Relaxed structures from a DFT study of SiHCl2 adsorbed on Si-terminated NbSi2(10-12) precovered with 13.7 Si per nm²

They can include metastable forms and reference structures, such as a clean host or a free molecule. Learned potentials proposed many of the starting structures, and made any amorphous part.

A slab (Cl2HNb27Si82), relaxed in rev-vdW-DF2 with the first 45 atoms held:
112
Lattice="14.3393 0 0 -4.658 10.7008 0 0 0 27.5" pbc="T T F"
Si 10.837 1.617 6
Si 6.56 2.243 6.037
Si -0.275 5.184 6
Si 9.787 5.81 6.037
Si 2.952 8.751 6
Si -1.325 9.377 6.037
Si 13.782 0.504 6.487
Si 2.67 4.071 6.487
Si 5.897 7.638 6.487
Nb 8.364 0.541 6.881
Si 4.105 1.081 6.863
Nb 11.592 4.108 6.881
Si 7.332 4.648 6.863
Nb 0.479 7.674 6.881
Si 10.559 8.215 6.863
Nb 0.284 2.986 7.313
Nb 3.511 6.553 7.313
Nb 6.738 10.12 7.313
Nb 1.702 0.082 7.744
Nb 4.929 3.648 7.744
Nb 8.156 7.215 7.744
Si 9.119 3.031 7.763
Si -1.993 6.598 7.763
Si 1.234 10.165 7.763
Si 12.238 1.901 8.138
Si 1.126 5.468 8.138
Si 4.353 9.035 8.138
Si 6.803 2.023 8.588
Si 2.526 2.649 8.626
Si 10.03 5.59 8.588
Si 5.753 6.216 8.626
Si -1.082 9.157 8.588
Si 8.981 9.783 8.626
Si 9.748 0.911 9.076
Si -1.364 4.478 9.076
Si 1.863 8.045 9.076
Nb 4.331 0.947 9.47
Si 0.071 1.487 9.451
Nb 7.558 4.514 9.47
Si 3.298 5.054 9.451
Nb 10.785 8.081 9.47
Si 6.525 8.621 9.451
Nb 10.589 3.393 9.901
Nb -0.523 6.96 9.901
Nb 2.704 10.526 9.901
Nb 11.998 0.48 10.343
Si 5.08 3.427 10.309
Nb 0.886 4.066 10.344
Si 8.326 7.014 10.329
Nb 4.112 7.631 10.306
Si -2.806 10.547 10.324
Si 8.212 2.293 10.675
Si 11.464 5.839 10.71
Si 0.318 9.42 10.714
Si 5.934 5.97 11.133
Si 2.779 2.436 11.173
Si 12.853 3.047 11.155
Si 1.728 6.65 11.173
Si 9.233 9.552 11.181
Si 4.941 10.184 11.165
Si 9.013 4.89 11.596
Si 5.722 1.341 11.669
Si -2.13 8.41 11.668
Nb 0.312 1.321 12.113
Si 10.386 1.92 12.09
Nb 3.527 4.949 12.058
Si -0.744 5.494 12.122
Nb 6.741 8.478 12.135
Si 2.541 9.041 12.163
Nb 3.334 0.24 12.435
Nb 6.579 3.795 12.403
Nb 9.762 7.345 12.526
Nb 7.977 0.929 12.878
Si 1.212 3.765 12.878
Nb 11.202 4.428 12.937
Si 4.236 7.474 12.893
Si 12.071 0.176 12.991
Nb 0.088 8.025 12.961
Si 7.463 6.142 13.065
Si 4.273 2.695 13.257
Si -3.572 9.69 13.358
Si 12.784 2.481 13.55
Si 1.054 10.396 13.545
Si 8.845 3.342 13.551
Si 1.7 6.014 13.701
Si -2.228 6.779 13.746
Si 5.12 10.021 13.797
Si 1.633 1.889 14.427
Si 8.421 8.718 14.373
Si 4.261 5.637 14.514
Si 5.991 7.608 14.617
Si -1.51 9.777 14.748
Si 13.97 0.363 14.754
Si 6.771 4.855 14.964
Si 8.961 6.242 15.048
Si 3.905 1.338 15.228
Si 0.777 4.11 15.264
Si 8.845 1.798 15.373
Si 12.602 3.969 15.394
Si 1.297 7.774 15.372
Si 6.676 0.841 15.452
Si 10.055 4.131 15.538
Si 10.835 0.563 15.732
Si -1.102 7.663 15.671
Si 2.381 5.73 16.152
Si 5.15 9.171 16.205
Si 2.743 9.44 16.28
Si 12.841 1.703 16.421
Si 2.261 9.472 18.571
H 0.835 9.739 18.916
Cl 8.038 0.318 19.391
Cl 2.789 7.702 19.51

A slab (Cl2HNb27Si82), relaxed in rev-vdW-DF2 with the first 45 atoms held:
112
Lattice="14.3393 0 0 -4.658 10.7008 0 0 0 27.5" pbc="T T F"
Si 10.837 1.617 6
Si 6.56 2.243 6.037
Si -0.275 5.184 6
Si 9.787 5.81 6.037
Si 2.952 8.751 6
Si -1.325 9.377 6.037
Si 13.782 0.504 6.487
Si 2.67 4.071 6.487
Si 5.897 7.638 6.487
Nb 8.364 0.541 6.881
Si 4.105 1.081 6.863
Nb 11.592 4.108 6.881
Si 7.332 4.648 6.863
Nb 0.479 7.674 6.881
Si 10.559 8.215 6.863
Nb 0.284 2.986 7.313
Nb 3.511 6.553 7.313
Nb 6.738 10.12 7.313
Nb 1.702 0.082 7.744
Nb 4.929 3.648 7.744
Nb 8.156 7.215 7.744
Si 9.119 3.031 7.763
Si -1.993 6.598 7.763
Si 1.234 10.165 7.763
Si 12.238 1.901 8.138
Si 1.126 5.468 8.138
Si 4.353 9.035 8.138
Si 6.803 2.023 8.588
Si 2.526 2.649 8.626
Si 10.03 5.59 8.588
Si 5.753 6.216 8.626
Si -1.082 9.157 8.588
Si 8.981 9.783 8.626
Si 9.748 0.911 9.076
Si -1.364 4.478 9.076
Si 1.863 8.045 9.076
Nb 4.331 0.947 9.47
Si 0.071 1.487 9.451
Nb 7.558 4.514 9.47
Si 3.298 5.054 9.451
Nb 10.785 8.081 9.47
Si 6.525 8.621 9.451
Nb 10.589 3.393 9.901
Nb -0.523 6.96 9.901
Nb 2.704 10.526 9.901
Nb 12.003 0.479 10.315
Si 5.081 3.427 10.307
Nb 0.889 4.068 10.342
Si 8.324 7.014 10.331
Nb 4.115 7.635 10.324
Si -2.806 10.549 10.316
Si 8.215 2.271 10.702
Si 11.464 5.838 10.707
Si 0.314 9.425 10.7
Si 12.857 3.048 11.102
Si 5.941 5.978 11.146
Si 2.794 2.441 11.173
Si 1.728 6.643 11.163
Si 9.242 9.543 11.172
Si 4.933 10.17 11.195
Si 9.004 4.887 11.609
Si -2.134 8.407 11.647
Si 5.751 1.336 11.674
Nb 0.321 1.324 12.125
Si 10.429 1.879 12.14
Nb 3.537 4.96 12.065
Si -0.744 5.504 12.119
Si 2.49 9.044 12.11
Nb 6.744 8.5 12.179
Nb 3.332 0.234 12.42
Nb 6.582 3.787 12.4
Nb 9.769 7.338 12.511
Si 12.248 0.226 12.886
Si 1.244 3.769 12.871
Si 4.219 7.49 12.923
Nb 0.08 8.031 12.916
Nb 8.001 0.848 12.964
Nb 11.2 4.441 12.954
Si 7.461 6.151 13.097
Si 4.281 2.691 13.257
Si -3.533 9.654 13.348
Si 12.834 2.588 13.463
Si 8.845 3.295 13.536
Si 0.997 10.433 13.564
Si 1.692 6.02 13.667
Si -2.222 6.806 13.752
Si 5.437 10.283 13.882
Si 8.475 8.654 14.39
Si 1.532 1.938 14.481
Si 4.341 5.62 14.532
Si 5.97 7.718 14.628
Si 13.986 0.282 14.746
Si -1.525 9.766 14.748
Si 6.735 4.75 14.931
Si 3.765 1.354 15.213
Si 8.736 6.26 15.201
Si 1.442 7.859 15.203
Si 3.276 9.475 15.213
Si 0.775 4.183 15.261
Si 12.593 4.009 15.386
Si 6.663 0.729 15.547
Si 8.737 1.913 15.502
Si 9.993 4.192 15.512
Si -0.992 7.672 15.639
Si 10.566 0.5 16.039
Si 2.439 5.812 16.135
Si 12.622 1.681 16.152
Si 5.165 8.974 16.566
Si 13.702 1.361 18.216
Cl 9.634 10.07 18.261
Cl 1.054 2.548 18.407
H 12.87 1.6 19.427

A slab (Cl2HNb27Si82), relaxed in rev-vdW-DF2 with the first 45 atoms held:
112
Lattice="14.3393 0 0 -4.658 10.7008 0 0 0 27.5" pbc="T T F"
Si 10.837 1.617 6
Si 6.56 2.243 6.037
Si -0.275 5.184 6
Si 9.787 5.81 6.037
Si 2.952 8.751 6
Si -1.325 9.377 6.037
Si 13.782 0.504 6.487
Si 2.67 4.071 6.487
Si 5.897 7.638 6.487
Nb 8.364 0.541 6.881
Si 4.105 1.081 6.863
Nb 11.592 4.108 6.881
Si 7.332 4.648 6.863
Nb 0.479 7.674 6.881
Si 10.559 8.215 6.863
Nb 0.284 2.986 7.313
Nb 3.511 6.553 7.313
Nb 6.738 10.12 7.313
Nb 1.702 0.082 7.744
Nb 4.929 3.648 7.744
Nb 8.156 7.215 7.744
Si 9.119 3.031 7.763
Si -1.993 6.598 7.763
Si 1.234 10.165 7.763
Si 12.238 1.901 8.138
Si 1.126 5.468 8.138
Si 4.353 9.035 8.138
Si 6.803 2.023 8.588
Si 2.526 2.649 8.626
Si 10.03 5.59 8.588
Si 5.753 6.216 8.626
Si -1.082 9.157 8.588
Si 8.981 9.783 8.626
Si 9.748 0.911 9.076
Si -1.364 4.478 9.076
Si 1.863 8.045 9.076
Nb 4.331 0.947 9.47
Si 0.071 1.487 9.451
Nb 7.558 4.514 9.47
Si 3.298 5.054 9.451
Nb 10.785 8.081 9.47
Si 6.525 8.621 9.451
Nb 10.589 3.393 9.901
Nb -0.523 6.96 9.901
Nb 2.704 10.526 9.901
Nb 11.999 0.48 10.341
Si 5.08 3.426 10.309
Nb 0.886 4.067 10.347
Si 8.326 7.015 10.329
Nb 4.113 7.63 10.306
Si -2.807 10.548 10.324
Si 8.212 2.292 10.676
Si 11.464 5.839 10.71
Si 0.318 9.42 10.713
Si 5.934 5.97 11.133
Si 2.78 2.436 11.173
Si 12.853 3.048 11.156
Si 1.728 6.65 11.173
Si 9.234 9.552 11.181
Si 4.941 10.184 11.166
Si 9.012 4.891 11.597
Si 5.722 1.34 11.669
Si -2.132 8.41 11.667
Nb 0.312 1.321 12.113
Si 10.388 1.919 12.091
Nb 3.528 4.949 12.06
Si -0.745 5.494 12.121
Nb 6.741 8.478 12.135
Si 2.541 9.041 12.161
Nb 3.333 0.241 12.436
Nb 6.579 3.795 12.403
Nb 9.762 7.345 12.526
Nb 7.977 0.927 12.879
Si 1.212 3.764 12.883
Nb 11.203 4.428 12.936
Si 4.233 7.473 12.893
Si 12.08 0.177 12.984
Nb 0.087 8.023 12.956
Si 7.463 6.143 13.067
Si 4.273 2.694 13.259
Si -3.57 9.69 13.359
Si 8.846 3.34 13.548
Si 1.053 10.394 13.544
Si 12.783 2.479 13.554
Si 1.701 6.016 13.701
Si -2.228 6.78 13.744
Si 5.128 10.028 13.798
Si 1.646 1.881 14.425
Si 8.423 8.72 14.373
Si 4.269 5.635 14.516
Si 5.984 7.617 14.612
Si 13.976 0.367 14.756
Si -1.507 9.778 14.752
Si 6.769 4.844 14.959
Si 8.943 6.245 15.062
Si 3.927 1.333 15.235
Si 0.783 4.106 15.269
Si 8.84 1.808 15.38
Si 12.604 3.975 15.394
Si 1.293 7.776 15.362
Si 6.676 0.838 15.451
Si 10.053 4.136 15.534
Si 10.828 0.568 15.734
Si -1.103 7.661 15.67
Si 2.385 5.735 16.152
Si 5.152 9.171 16.212
Si 2.746 9.434 16.273
Si 12.838 1.705 16.416
Si 2.205 9.464 18.551
Cl 0.196 9.959 18.743
Cl 8 0.268 19.42
H 2.422 8.232 19.36

A slab (Cl2HNb27Si82), relaxed in rev-vdW-DF2 with the first 45 atoms held:
112
Lattice="14.3393 0 0 -4.658 10.7008 0 0 0 27.5" pbc="T T F"
Si 10.837 1.617 6
Si 6.56 2.243 6.037
Si -0.275 5.184 6
Si 9.787 5.81 6.037
Si 2.952 8.751 6
Si -1.325 9.377 6.037
Si 13.782 0.504 6.487
Si 2.67 4.071 6.487
Si 5.897 7.638 6.487
Nb 8.364 0.541 6.881
Si 4.105 1.081 6.863
Nb 11.592 4.108 6.881
Si 7.332 4.648 6.863
Nb 0.479 7.674 6.881
Si 10.559 8.215 6.863
Nb 0.284 2.986 7.313
Nb 3.511 6.553 7.313
Nb 6.738 10.12 7.313
Nb 1.702 0.082 7.744
Nb 4.929 3.648 7.744
Nb 8.156 7.215 7.744
Si 9.119 3.031 7.763
Si -1.993 6.598 7.763
Si 1.234 10.165 7.763
Si 12.238 1.901 8.138
Si 1.126 5.468 8.138
Si 4.353 9.035 8.138
Si 6.803 2.023 8.588
Si 2.526 2.649 8.626
Si 10.03 5.59 8.588
Si 5.753 6.216 8.626
Si -1.082 9.157 8.588
Si 8.981 9.783 8.626
Si 9.748 0.911 9.076
Si -1.364 4.478 9.076
Si 1.863 8.045 9.076
Nb 4.331 0.947 9.47
Si 0.071 1.487 9.451
Nb 7.558 4.514 9.47
Si 3.298 5.054 9.451
Nb 10.785 8.081 9.47
Si 6.525 8.621 9.451
Nb 10.589 3.393 9.901
Nb -0.523 6.96 9.901
Nb 2.704 10.526 9.901
Si 5.081 3.428 10.31
Nb 0.886 4.066 10.344
Si 8.326 7.015 10.327
Nb 4.112 7.63 10.305
Si -2.805 10.548 10.324
Nb 11.996 0.48 10.352
Si 8.211 2.294 10.675
Si 11.465 5.838 10.713
Si 0.319 9.421 10.714
Si 5.934 5.969 11.132
Si 2.78 2.436 11.173
Si 12.852 3.044 11.154
Si 1.728 6.648 11.173
Si 9.233 9.556 11.18
Si 4.942 10.188 11.162
Si 9.016 4.886 11.592
Si 5.721 1.343 11.669
Si -2.127 8.41 11.667
Nb 0.317 1.322 12.112
Si 10.38 1.926 12.088
Nb 3.525 4.947 12.054
Si -0.743 5.492 12.122
Nb 6.742 8.478 12.132
Si 2.542 9.039 12.161
Nb 3.337 0.239 12.433
Nb 6.578 3.799 12.408
Nb 9.767 7.346 12.522
Nb 7.973 0.931 12.877
Si 1.209 3.765 12.877
Nb 11.202 4.429 12.943
Si 4.255 7.477 12.894
Si 12.037 0.171 13.031
Nb 0.093 8.025 12.96
Si 7.469 6.143 13.056
Si 4.274 2.692 13.26
Si -3.571 9.692 13.354
Si 12.791 2.478 13.544
Si 1.053 10.397 13.545
Si 8.845 3.347 13.558
Si 1.701 6.013 13.703
Si -2.221 6.778 13.747
Si 5.061 9.959 13.782
Si 1.651 1.889 14.422
Si 8.419 8.725 14.37
Si 4.242 5.642 14.503
Si 6.03 7.566 14.637
Si -1.51 9.777 14.749
Si 13.987 0.372 14.751
Si 6.793 4.901 14.983
Si 9.055 6.225 14.988
Si 3.918 1.334 15.235
Si 0.786 4.109 15.264
Si 8.864 1.777 15.355
Si -1.717 3.952 15.397
Si 1.296 7.773 15.373
Si 6.688 0.834 15.456
Si 10.084 4.111 15.548
Si 10.874 0.554 15.666
Si -1.104 7.664 15.675
Si 2.381 5.73 16.158
Si 5.166 9.169 16.179
Si 2.758 9.431 16.281
Si 12.856 1.691 16.43
Si 2.208 9.451 18.56
Cl 0.172 9.834 18.733
H 2.905 10.517 19.336
Cl 2.625 7.654 19.504
